Relaxed structures from a DFT study of interstitial H near the interface of ZrO2/SiO2 on Si(001)

They can include metastable forms and reference structures, such as a clean host or a free molecule. Learned potentials proposed many of the starting structures, and made any amorphous part.

A periodic cell (H5O130Si122Zr33, charge +1), relaxed in r2SCAN:
290
Lattice="10.8885 0 0 0 10.8885 0 1.0815 -0.3679 38.1182" pbc="T T T"
O 2.851 2.725 0.115
O 8.319 8.099 0.195
Si 4.031 3.85 0.289
Si 9.45 9.268 0.3
Si 1.597 1.724 0.422
Si 2.005 7.052 0.408
Si 4.106 9.382 0.433
Si 7.201 6.964 0.528
Si 7.506 1.79 0.596
Si 9.176 3.572 0.619
Si 2.83 0.049 1.627
Si 0.241 8.15 1.567
Si 8.478 0.017 1.747
Si 5.669 2.78 1.666
Si 3.032 5.457 1.734
Si 8.313 5.379 1.82
Si 5.633 8.194 1.764
Si 0.105 2.76 1.856
Si 4.27 1.377 2.993
Si 9.786 6.792 3.021
Si 1.532 9.533 3.019
Si 1.561 4.153 3.083
Si 4.345 6.799 3.147
Si 7.03 9.569 3.074
Si 9.79 1.296 3.211
Si 6.925 4.1 3.177
Si 5.628 0.028 4.406
Si 2.929 2.738 4.395
Si 2.914 8.187 4.404
Si 8.405 8.164 4.393
Si 8.352 2.705 4.458
Si 0.219 5.487 4.459
Si 0.261 10.839 4.514
Si 5.648 5.465 4.555
Si 1.609 1.373 5.811
Si 6.984 1.363 5.803
Si 4.252 4.08 5.822
Si 9.735 4.091 5.795
Si 1.571 6.845 5.803
Si 7.059 6.835 5.828
Si 4.285 9.542 5.785
Si 9.737 9.499 5.817
Si 8.364 -0.002 7.136
Si 2.954 0.018 7.183
Si 0.216 2.73 7.155
Si 5.639 2.731 7.16
Si 2.913 5.473 7.157
Si 8.396 5.45 7.187
Si 0.209 8.16 7.185
Si 5.664 8.192 7.161
Si 4.318 1.38 8.548
Si 9.719 1.363 8.5
Si 1.565 4.117 8.516
Si 7.002 4.084 8.522
Si 4.297 6.81 8.517
Si 1.572 9.53 8.524
Si 7.03 9.548 8.528
Si 9.748 6.81 8.562
Si 5.698 0.027 9.895
Si 11.059 -0.018 9.856
Si 8.351 2.71 9.878
Si 2.958 2.787 9.862
Si 5.652 5.449 9.888
Si 11.102 5.446 9.911
Si 2.954 8.182 9.883
Si 8.371 8.181 9.904
Si 1.565 1.384 11.101
Si 9.688 4.088 11.224
Si 1.589 6.824 11.248
Si 4.357 9.538 11.226
Si 7.031 1.362 11.316
Si 4.321 4.107 11.3
Si 6.993 6.82 11.25
Si 9.709 9.541 11.296
Si 2.972 0.091 12.43
Si 11.065 2.661 12.464
Si 2.97 5.516 12.635
Si 8.346 5.468 12.605
Si 11.114 8.179 12.609
Si 8.334 -0.033 12.728
Si 5.682 2.733 12.688
Si 5.685 8.184 12.661
Si 1.533 4.045 13.745
Si 1.674 9.613 13.776
Si 4.284 1.315 13.963
Si 9.789 1.333 13.963
Si 9.737 6.823 13.967
Si 7.02 4.127 14.059
Si 4.26 6.918 14.079
Si 7.004 9.488 14.187
Si 2.629 2.52 15.098
Si 10.944 5.191 15.106
Si 0.565 0.192 15.195
Si 8.736 2.982 15.223
Si 3.284 8.772 15.247
Si 5.859 5.769 15.345
Si 5.096 10.403 15.274
Si 8.241 7.856 15.493
O 1.575 1.396 15.657
O 9.852 4.095 15.727
O 7.065 6.771 15.811
H 0.846 5.821 16.189
O 3.068 3.339 16.439
O 8.177 2.217 16.56
O 11.201 10.25 16.595
H 5.367 -0.055 16.677
O 2.491 8.641 16.715
O 5.127 5.403 16.76
O 8.907 8.119 16.988
Si 1.288 9.359 17.554
Si 2.595 3.399 17.98
O 6.482 3.561 17.987
O 10.024 5.935 18.027
Si 7.875 2.739 18.055
O 1.073 4 18.105
Si 5.313 4.662 18.169
Si 9.786 7.528 18.223
O 11.228 8.257 18.267
O 2.663 1.916 18.602
O 9.236 3.494 18.559
O 3.826 4.22 18.68
Si 10.51 4.521 18.664
O 1.977 10.26 18.714
O 7.502 1.514 19.018
O 5.927 5.604 19.345
Si 2.064 0.76 19.533
O 9.015 7.77 19.667
O 0.566 1.254 19.944
O 6.65 10.121 20.042
O 10.751 4.777 20.244
Si 7.544 0.578 20.311
O 9.125 0.249 20.547
Si 6.38 5.217 20.849
O 2.948 0.58 20.881
Si 10.403 1.03 21.122
O 7.836 4.585 21.133
Si 9.213 8.026 21.257
Zr 5.974 8.826 21.35
O 5.308 4.162 21.498
O 6.354 6.678 21.576
O 10.396 8.978 21.631
O 7.071 1.256 21.697
Zr 9.742 4.486 21.845
O 3.276 5.769 21.761
O 10.049 2.423 21.944
O 4.127 8.253 21.999
O 9.351 6.625 22.128
O 7.861 8.605 22.071
O 2.867 3.156 22.206
Si 3.917 4.368 22.258
O 1.534 7.657 22.288
O 11.073 0.296 22.416
Si 3.017 7.181 22.484
O 5.354 10.323 22.645
Zr 3.169 1.032 22.783
O 11.314 4.829 23.213
Zr 0.692 9.238 23.208
Zr 7.595 6.653 23.378
O 2.586 9.975 23.378
Zr 6.602 0.876 23.592
O 4.896 1.964 23.668
O 1.637 1.817 23.826
O 3.881 4.579 23.923
O 6.48 5.029 23.923
Zr 10.453 1.549 24.041
O 8.876 4.902 24.014
O 8.437 2.015 24.082
O 5.894 7.636 24.13
Zr 1.868 3.835 24.222
O 3.348 7.198 24.157
Zr 4.448 9.217 24.227
Zr 10.451 6.056 24.801
O 8.744 7.498 24.846
O 11.485 7.872 24.816
O 10.669 10.623 24.876
O 6.272 10.164 24.968
Zr 7.549 3.645 25.121
Zr 5.04 5.95 25.083
O 3.746 0.315 25.215
O 11 3.088 25.345
O 6.605 1.703 25.624
O 1.392 5.486 25.566
Zr 4.555 2.228 25.799
O 2.728 3.039 25.994
O 5.625 4.04 26.058
Zr 2.159 7.317 26.147
O 3.749 8.76 26.163
O 6.72 6.319 26.432
O 8.626 9.807 26.637
O 3.779 6.029 26.658
O 9.794 6.046 26.694
Zr 8.322 7.636 26.847
Zr 6.819 -0.185 26.853
Zr 10.554 10.413 26.934
O 1.507 0.79 27.024
O 8.035 3.788 27.037
O 1.347 9.139 27.066
Zr 3.082 10.481 27.052
O 9.963 1.462 27.201
Zr 0.966 2.747 27.24
O 4.764 0.922 27.473
O 6.512 8.86 27.694
Zr 6.529 4.953 27.991
O 10.055 8.014 28.102
O 1.878 6.849 28.226
O 7.319 1.195 28.286
O 10.428 3.989 28.313
O 2.284 3.762 28.445
Zr 8.934 2.551 28.543
O 4.925 3.723 28.57
Zr 3.39 5.458 28.653
O 8.053 6.246 28.666
Zr 9.984 5.925 28.849
O 5.234 6.409 29.01
Zr 0.907 8.524 29.148
O 2.839 9.713 29.102
O 10.696 10.323 29.119
Zr 5.655 1.946 29.31
O 11.722 1.943 29.497
Zr 5.829 8.317 29.534
O 7.308 3.499 29.559
O 5.536 10.553 29.804
O 3.751 1.556 29.991
O 10.999 7.033 30.311
Zr 2.328 2.965 30.356
O 9.222 1.884 30.469
O 2.87 5.087 30.546
O 7.411 8.189 30.59
Zr 3.784 10.456 30.679
Zr 10.825 0.586 30.771
O 9.542 4.64 30.934
O 4.512 8.538 31.102
O 0.952 9.35 31.234
O 5.832 2.515 31.395
Zr 7.89 3.261 31.601
O 1.895 0.936 31.744
O 1.042 3.653 31.867
H 1.707 9.499 31.862
Si 10.554 4.437 32.163
Si 7.617 8.392 32.176
O 3.493 3.341 32.264
O 7.033 4.957 32.274
O 9.813 0.051 32.449
O 2.379 7.188 32.421
Zr 11.003 7.73 32.418
O 9.046 7.772 32.508
O 7.385 9.94 32.537
Si 4.829 2.559 32.678
Zr 2.527 5.146 32.686
O 7.758 1.691 32.81
O 3.014 9.834 32.789
O 4.249 1.035 32.946
O 11.184 5.75 32.863
O 6.411 7.582 32.983
Si 8.353 0.232 33.126
Si 2.686 0.511 33.121
O 4.679 5.909 33.18
Zr 4.025 7.947 33.159
O 9.73 3.539 33.265
Si 6.331 5.926 33.325
O 5.436 3.244 34.021
O 11.147 8.692 34.14
O 1.907 0.798 34.464
O 2.391 5.214 34.635
O 8.238 0.055 34.745
O 7.149 5.827 34.723
Si 9.953 3.417 34.937
O 3.36 7.628 35.006
O 11.485 2.872 35.258
O 9.221 7.455 35.45
O 3.47 2.526 35.48
O 8.752 2.494 35.458
O 9.606 4.903 35.455
Si 1.939 1.949 35.63
Si 5.1 2.768 35.571
Si 10.707 8.139 35.599
O 6.172 1.531 35.723
Si 8.454 6.043 35.692
Si 2.399 6.462 35.67
Si 7.788 1.219 35.778
O 11.78 6.98 35.946
O 5.431 3.794 36.788
O 10.777 9.236 36.81
O 1.865 1.243 37.079
O 2.852 5.892 37.112
O 7.849 5.969 37.188
O 8.148 0.758 37.267
H 5.835 9.581 37.336
H 10.722 3.627 37.398
O 4.104 7.879 38.063

A periodic cell (H5O130Si122Zr33, net moment 1 μB), relaxed in r2SCAN:
290
Lattice="10.8885 0 0 0 10.8885 0 1.0815 -0.3679 38.1182" pbc="T T T"
O 2.845 2.75 0.153
O 8.318 8.126 0.217
Si 4.023 3.878 0.287
Si 9.446 9.297 0.296
Si 1.589 1.75 0.443
Si 1.995 7.082 0.437
Si 7.19 6.996 0.523
Si 4.102 9.411 0.454
Si 7.489 1.82 0.589
Si 9.172 3.594 0.631
Si 2.825 0.076 1.646
Si 0.231 8.182 1.582
Si 8.468 0.046 1.741
Si 5.662 2.812 1.675
Si 3.029 5.479 1.747
Si 8.301 5.405 1.819
Si 5.631 8.218 1.778
Si 0.097 2.783 1.877
Si 4.269 1.403 3.005
Si 9.777 6.814 3.026
Si 1.528 9.556 3.035
Si 1.559 4.174 3.097
Si 7.031 9.594 3.081
Si 9.779 1.314 3.219
Si 6.922 4.125 3.185
Si 4.342 6.819 3.159
Si 5.627 0.049 4.415
Si 2.926 2.757 4.408
Si 2.911 8.206 4.417
Si 8.402 8.185 4.402
Si 0.252 -0.03 4.526
Si 8.346 2.725 4.467
Si 0.213 5.508 4.467
Si 5.645 5.485 4.567
Si 1.606 1.39 5.822
Si 6.983 1.38 5.814
Si 4.252 4.096 5.835
Si 9.734 4.107 5.804
Si 1.568 6.86 5.813
Si 7.059 6.853 5.839
Si 9.736 9.513 5.829
Si 4.285 9.559 5.794
Si 8.363 0.011 7.148
Si 2.952 0.032 7.193
Si 0.215 2.745 7.165
Si 5.639 2.744 7.173
Si 2.911 5.486 7.168
Si 8.396 5.464 7.196
Si 0.208 8.173 7.197
Si 5.663 8.207 7.172
Si 9.721 1.373 8.51
Si 1.565 4.127 8.528
Si 7.005 4.095 8.533
Si 4.298 6.821 8.527
Si 1.575 9.539 8.535
Si 7.031 9.559 8.541
Si 4.319 1.39 8.559
Si 9.749 6.819 8.573
Si 5.698 0.035 9.908
Si 11.061 -0.01 9.866
Si 8.353 2.717 9.889
Si 2.96 2.795 9.874
Si 5.654 5.457 9.898
Si 11.103 5.453 9.925
Si 2.956 8.19 9.894
Si 8.373 8.187 9.915
Si 1.571 1.387 11.112
Si 9.692 4.089 11.237
Si 4.361 9.541 11.239
Si 7.035 1.368 11.327
Si 4.325 4.114 11.312
Si 1.593 6.829 11.258
Si 6.997 6.823 11.263
Si 9.713 9.545 11.306
Si 2.973 0.09 12.444
Si 11.073 2.66 12.476
Si 2.974 5.522 12.647
Si 8.346 5.465 12.617
Si 11.119 8.183 12.62
Si 8.339 -0.031 12.738
Si 5.686 2.736 12.699
Si 5.689 8.187 12.676
Si 1.545 4.043 13.755
Si 1.678 9.611 13.795
Si 4.291 1.312 13.97
Si 9.801 1.325 13.972
Si 9.746 6.816 13.969
Si 7.022 4.124 14.077
Si 4.265 6.921 14.095
Si 7.015 9.487 14.2
Si 2.642 2.518 15.111
Si 10.955 5.187 15.114
Si 0.572 0.186 15.221
Si 8.744 2.971 15.229
Si 3.291 8.775 15.268
Si 5.106 10.404 15.286
Si 5.86 5.768 15.366
Si 8.258 7.846 15.5
O 1.579 1.398 15.654
O 9.86 4.088 15.717
O 7.071 6.771 15.807
H 0.863 5.817 16.189
O 3.089 3.323 16.449
O 8.198 2.188 16.554
O 11.223 10.254 16.625
H 5.379 -0.045 16.685
O 2.506 8.649 16.733
O 5.127 5.421 16.78
O 8.94 8.092 16.98
Si 1.306 9.361 17.595
O 6.501 3.56 17.924
Si 2.618 3.362 18
O 10.066 5.901 18.003
Si 7.88 2.719 18.051
O 1.091 3.955 18.104
Si 5.331 4.647 18.177
Si 9.811 7.489 18.223
O 11.245 8.239 18.269
O 9.247 3.47 18.543
O 2.717 1.878 18.606
O 3.846 4.2 18.683
Si 10.53 4.487 18.674
O 2.001 10.248 18.754
O 7.461 1.505 19.003
O 5.958 5.561 19.358
Si 2.125 0.749 19.592
O 9.012 7.7 19.646
O 0.629 1.276 19.961
O 6.706 10.052 19.976
O 10.768 4.753 20.242
Si 7.593 0.51 20.257
O 9.195 0.226 20.385
O 2.991 0.572 20.934
Si 6.41 5.175 20.87
Si 10.415 1.007 21.083
O 7.867 4.55 21.138
Si 9.24 7.981 21.234
Zr 6.009 8.787 21.32
O 5.337 4.12 21.511
O 10.447 8.926 21.526
O 6.382 6.642 21.58
O 7.19 1.143 21.676
O 3.319 5.703 21.805
O 10.035 2.39 21.908
Zr 9.782 4.454 21.873
O 4.155 8.2 21.975
O 9.38 6.596 22.125
O 7.902 8.576 22.05
O 2.879 3.123 22.231
O 1.563 7.61 22.239
Si 3.959 4.304 22.304
O 11.004 0.242 22.392
Si 3.04 7.136 22.471
O 5.427 10.244 22.605
Zr 3.202 1.05 22.889
Zr 0.7 9.193 23.15
O 11.336 4.794 23.218
O 2.577 9.917 23.349
Zr 7.629 6.626 23.38
O 5.044 1.953 23.525
Zr 6.663 0.818 23.57
O 1.558 1.784 23.822
O 6.504 5.007 23.945
Zr 10.427 1.514 24.016
O 3.949 4.489 23.978
O 8.886 4.864 24.003
O 8.431 2.011 24.065
O 3.364 7.159 24.14
O 5.916 7.602 24.119
Zr 4.453 9.181 24.17
Zr 1.892 3.765 24.268
O 11.464 7.818 24.749
Zr 10.455 5.987 24.828
O 10.612 10.581 24.826
O 8.736 7.446 24.876
O 6.239 10.125 24.957
O 3.735 0.349 25.068
Zr 7.54 3.598 25.137
Zr 5.081 5.94 25.085
O 10.959 3.102 25.347
O 6.592 1.676 25.604
Zr 4.5 2.288 25.618
O 1.399 5.477 25.588
O 2.666 3.063 26.099
O 5.633 4.053 26.121
Zr 2.135 7.346 26.094
O 3.716 8.788 26.102
O 6.693 6.325 26.483
O 3.772 6.03 26.626
O 9.784 6.01 26.727
O 8.577 9.76 26.655
Zr 6.749 -0.196 26.829
Zr 8.301 7.601 26.881
Zr 10.5 10.423 26.884
O 1.448 0.803 26.986
O 1.27 9.139 26.984
Zr 3.058 10.534 26.959
O 9.9 1.468 27.137
O 8.018 3.757 27.052
Zr 0.904 2.757 27.226
O 4.712 0.895 27.429
O 6.421 8.874 27.704
Zr 6.518 4.907 28.025
O 1.918 6.887 28.158
O 9.986 7.939 28.193
O 7.244 1.136 28.328
O 10.37 3.927 28.355
Zr 8.871 2.47 28.542
O 2.177 3.815 28.532
Zr 3.415 5.462 28.513
O 4.848 3.756 28.67
O 8.023 6.191 28.708
Zr 9.957 5.873 28.887
O 5.179 6.419 29.017
O 2.813 9.693 28.967
O 10.605 10.334 29.021
Zr 0.871 8.531 29.092
Zr 5.552 1.862 29.313
O 11.705 1.874 29.543
Zr 5.726 8.373 29.532
O 7.282 3.47 29.555
O 5.36 10.552 29.857
O 3.646 1.533 30.016
O 11.191 6.899 30.274
Zr 2.242 2.953 30.357
H 1.741 5.964 30.385
O 9.203 1.847 30.469
O 2.572 5.427 30.513
O 7.352 8.269 30.532
Zr 3.528 10.381 30.672
Zr 10.827 0.462 30.758
O 9.568 4.646 30.965
O 0.978 9.375 31.039
O 4.386 8.519 31.106
O 5.853 2.451 31.404
Zr 7.909 3.242 31.569
O 1.871 0.911 31.79
O 1.085 3.717 31.945
O 3.616 3.587 32.032
Si 7.683 8.436 32.101
Si 10.582 4.525 32.206
O 7.023 4.938 32.257
O 9.16 7.885 32.333
Zr 11.158 7.931 32.349
O 9.84 0.038 32.478
O 2.401 7.259 32.531
O 7.41 9.967 32.532
Si 4.813 2.68 32.631
Zr 2.545 5.232 32.765
O 11.219 5.865 32.841
O 7.821 1.729 32.852
O 6.504 7.599 32.934
O 3.177 9.913 32.919
Si 8.377 0.248 33.137
O 4.131 1.268 33.054
Si 2.672 0.542 33.175
O 4.708 5.987 33.196
Zr 4.073 8.043 33.194
O 9.766 3.625 33.315
Si 6.364 5.956 33.291
O 5.372 3.368 34.008
O 11.159 8.769 34.147
O 1.858 0.82 34.509
O 2.403 5.24 34.694
O 7.183 5.85 34.698
O 8.239 0.083 34.762
Si 9.965 3.47 34.967
O 3.405 7.659 35.059
O 11.489 2.922 35.316
O 9.229 7.497 35.44
O 8.77 2.534 35.483
O 3.449 2.568 35.519
Si 5.077 2.828 35.54
O 9.619 4.944 35.527
Si 10.715 8.185 35.581
O 6.17 1.606 35.669
Si 1.925 1.974 35.657
Si 8.462 6.088 35.685
Si 2.417 6.519 35.698
Si 7.781 1.271 35.76
O 11.795 7.04 35.953
O 5.412 3.824 36.793
O 10.767 9.27 36.816
O 1.858 1.265 37.112
O 2.833 5.928 37.148
O 7.825 6.038 37.178
O 8.094 0.811 37.267
H 10.745 3.656 37.426
H 5.829 9.608 37.355
O 4.098 7.907 38.101

A periodic cell (H5O130Si122Zr33, charge -1), relaxed in r2SCAN:
290
Lattice="10.8885 0 0 0 10.8885 0 1.0815 -0.3679 38.1182" pbc="T T T"
O 3.032 8.264 -0.003
O 2.88 2.749 0.21
Si 4.064 3.869 0.321
O 8.327 8.123 0.255
Si 9.472 9.278 0.299
Si 2.015 7.054 0.411
Si 1.615 1.751 0.453
Si 7.203 6.983 0.527
Si 4.117 9.399 0.459
Si 7.527 1.796 0.58
Si 9.194 3.584 0.64
Si 0.252 8.153 1.577
Si 8.495 0.029 1.749
Si 2.838 0.063 1.651
Si 5.696 2.781 1.682
Si 8.312 5.39 1.827
Si 3.045 5.471 1.755
Si 5.643 8.205 1.786
Si 0.113 2.77 1.891
Si 4.285 1.385 3.01
Si 9.79 6.799 3.029
Si 1.538 9.537 3.033
Si 1.573 4.166 3.104
Si 7.045 9.583 3.085
Si 9.792 1.302 3.231
Si 6.937 4.105 3.193
Si 4.349 6.812 3.168
Si 5.636 0.032 4.422
Si 2.936 2.743 4.411
Si 2.917 8.195 4.424
Si 8.41 8.17 4.405
Si 8.357 2.711 4.479
Si 0.22 5.494 4.474
Si 0.263 10.839 4.529
Si 5.651 5.468 4.568
Si 1.612 1.375 5.824
Si 6.986 1.367 5.822
Si 4.255 4.085 5.84
Si 9.739 4.095 5.813
Si 1.571 6.849 5.82
Si 7.062 6.838 5.84
Si 4.29 9.546 5.802
Si 9.74 9.501 5.833
Si 2.952 0.018 7.199
Si 8.364 -0.002 7.153
Si 0.216 2.728 7.17
Si 5.637 2.731 7.178
Si 2.911 5.473 7.173
Si 8.394 5.45 7.202
Si 0.207 8.16 7.203
Si 5.663 8.19 7.176
Si 9.717 1.361 8.518
Si 1.562 4.115 8.531
Si 6.998 4.083 8.539
Si 4.294 6.809 8.534
Si 1.569 9.529 8.541
Si 7.028 9.545 8.543
Si 4.313 1.379 8.565
Si 9.744 6.807 8.578
Si 5.692 0.021 9.909
Si 11.053 -0.024 9.874
Si 8.342 2.705 9.895
Si 2.95 2.782 9.879
Si 5.645 5.443 9.907
Si 11.094 5.438 9.926
Si 2.947 8.177 9.901
Si 8.364 8.174 9.92
Si 1.554 1.381 11.119
Si 9.677 4.083 11.241
Si 4.352 9.532 11.241
Si 7.021 1.354 11.332
Si 4.311 4.099 11.318
Si 1.578 6.815 11.262
Si 6.987 6.812 11.27
Si 9.699 9.532 11.314
Si 2.965 0.086 12.441
Si 11.045 2.65 12.481
Si 8.335 5.458 12.628
Si 11.099 8.163 12.626
Si 8.318 -0.047 12.745
Si 5.67 2.722 12.706
Si 2.954 5.505 12.651
Si 5.675 8.174 12.679
Si 1.512 4.035 13.757
Si 1.665 9.601 13.774
Si 4.269 1.307 13.984
Si 9.768 1.319 13.981
Si 9.723 6.812 13.995
Si 7.007 4.112 14.078
Si 4.249 6.903 14.091
Si 6.99 9.473 14.209
Si 2.603 2.509 15.113
Si 10.925 5.172 15.133
Si 0.545 0.167 15.195
Si 8.707 2.954 15.258
Si 3.266 8.755 15.252
Si 5.078 10.39 15.291
Si 5.838 5.747 15.368
Si 8.225 7.841 15.529
O 1.554 1.372 15.649
O 9.831 4.07 15.727
O 7.043 6.755 15.814
H 0.832 5.799 16.21
O 3.017 3.342 16.441
O 8.135 2.187 16.579
O 11.173 10.206 16.574
H 5.35 -0.07 16.693
O 2.459 8.604 16.699
O 5.099 5.371 16.765
O 8.879 8.104 17.014
Si 1.261 9.326 17.553
Si 2.543 3.387 17.993
O 6.434 3.523 17.985
O 9.981 5.911 18.019
Si 7.828 2.701 18.093
O 1.024 3.989 18.101
Si 5.277 4.636 18.191
Si 9.757 7.501 18.261
O 11.21 8.218 18.251
O 9.195 3.47 18.544
O 2.608 1.892 18.57
O 3.782 4.201 18.677
Si 10.462 4.503 18.695
O 1.957 10.245 18.676
O 7.458 1.476 19.048
O 5.886 5.59 19.342
Si 2.026 0.737 19.524
O 9.012 7.756 19.694
O 11.408 1.207 19.913
O 6.593 10.077 20.067
Si 7.508 0.513 20.343
O 10.703 4.76 20.255
O 9.1 0.186 20.521
O 2.932 0.552 20.839
Si 6.344 5.206 20.857
Si 10.367 0.983 21.114
O 7.787 4.532 21.061
Si 9.184 8.002 21.304
Zr 5.9 8.814 21.436
O 5.267 4.153 21.491
O 6.341 6.653 21.586
O 7.064 1.192 21.731
O 4.036 8.188 21.72
O 10.372 8.948 21.676
O 3.215 5.733 21.822
O 9.985 2.376 21.901
Zr 9.661 4.423 21.862
O 9.316 6.579 22.131
O 7.837 8.578 22.094
O 2.86 3.127 22.195
Si 3.895 4.348 22.291
O 1.499 7.635 22.344
O 11.083 0.284 22.393
Si 3.005 7.198 22.469
O 5.276 10.295 22.713
Zr 3.18 0.998 22.755
O 11.243 4.717 23.162
Zr 0.693 9.252 23.244
Zr 7.555 6.651 23.416
O 2.62 9.965 23.427
Zr 6.586 0.837 23.649
O 4.863 1.911 23.65
O 1.668 1.756 23.83
O 6.43 5.017 23.944
O 3.875 4.539 23.954
O 8.828 4.872 23.976
Zr 10.456 1.529 24.066
O 8.429 1.986 24.099
O 3.376 7.265 24.135
O 5.86 7.649 24.109
Zr 1.836 3.806 24.209
Zr 4.429 9.275 24.432
Zr 10.436 6.062 24.705
O 8.743 7.505 24.811
O 11.446 7.921 24.847
O 10.693 10.61 24.857
O 6.334 10.123 24.998
Zr 7.518 3.621 25.144
Zr 5.015 5.953 25.117
O 3.865 0.242 25.388
O 11.014 3.036 25.351
O 1.407 5.521 25.372
O 6.565 1.69 25.63
Zr 4.497 2.266 25.798
O 2.677 3.09 25.996
O 5.593 4.039 26.122
Zr 2.101 7.303 26.153
O 3.802 8.721 26.304
O 6.731 6.292 26.396
O 9.819 5.961 26.571
O 8.672 9.853 26.57
O 3.718 6.06 26.683
Zr 6.905 -0.258 26.898
Zr 8.368 7.63 26.853
O 1.562 0.748 27.017
O 8.027 3.718 27.03
Zr 10.64 10.365 26.958
O 1.454 9.088 27.132
O 9.985 1.404 27.204
Zr 1.016 2.674 27.286
Zr 3.23 10.46 27.33
O 4.6 1.31 27.567
O 6.674 8.759 27.667
Zr 6.586 4.995 28.014
O 1.426 6.518 28.019
O 10.066 8.029 27.974
O 10.432 3.887 28.303
O 7.21 1.122 28.393
Zr 8.929 2.467 28.54
O 2.306 3.751 28.501
O 8.182 6.192 28.587
O 4.905 3.871 28.727
Zr 3.296 5.592 28.7
Zr 10.179 5.878 28.703
O 4.698 10.067 28.94
O 5.274 6.36 28.972
O 10.515 10.265 29.079
H 3.113 7.715 29.25
Zr 0.912 8.487 29.155
O 2.218 10.241 29.203
Zr 5.596 2.131 29.299
Zr 5.609 8.281 29.409
O 7.348 3.519 29.547
O 0.924 1.899 29.565
O 3.886 1.475 30.204
O 11.004 6.992 30.277
O 9.259 1.841 30.439
Zr 2.394 2.962 30.407
O 7.253 8.347 30.47
O 2.816 5.14 30.566
Zr 10.926 0.449 30.733
Zr 3.423 10.359 30.686
O 9.635 4.589 30.956
O 1.004 9.344 31.138
O 4.6 8.754 31.2
O 5.93 2.531 31.452
Zr 7.991 3.284 31.573
O 1.993 0.917 31.82
O 1.138 3.666 31.936
Si 7.648 8.501 32.018
O 3.616 3.452 32.238
Si 10.656 4.49 32.183
O 7.126 4.991 32.265
Zr 11.111 7.89 32.325
O 9.122 7.951 32.295
O 2.487 7.265 32.437
O 9.908 0.082 32.462
O 7.437 10.048 32.458
Si 4.906 2.631 32.714
Zr 2.602 5.233 32.675
O 11.28 5.843 32.805
O 7.898 1.774 32.867
O 6.532 7.648 32.931
O 3.166 9.895 32.99
Si 8.438 0.279 33.1
Si 2.779 0.549 33.219
O 4.293 1.187 33.165
O 4.771 5.989 33.169
Zr 4.107 8.05 33.184
O 9.839 3.63 33.333
Si 6.42 6.002 33.273
O 5.494 3.354 34.067
O 11.174 8.727 34.148
O 1.929 0.879 34.522
O 2.443 5.242 34.649
O 8.284 0.079 34.731
O 7.205 5.888 34.707
Si 10.022 3.478 34.973
O 3.441 7.656 35.066
O 11.548 2.961 35.362
O 8.849 2.515 35.505
O 9.263 7.49 35.484
O 3.528 2.591 35.581
Si 5.158 2.828 35.58
O 9.634 4.937 35.55
Si 10.76 8.159 35.582
O 6.241 1.598 35.741
Si 1.991 2.02 35.669
Si 8.483 6.087 35.69
Si 2.458 6.496 35.662
Si 7.852 1.253 35.751
O 11.84 7.022 35.979
O 5.482 3.819 36.848
O 10.803 9.247 36.83
O 1.899 1.292 37.125
O 2.878 5.9 37.128
O 7.842 6.028 37.191
O 8.182 0.769 37.259
H 10.782 3.66 37.448
H 5.85 9.601 37.369
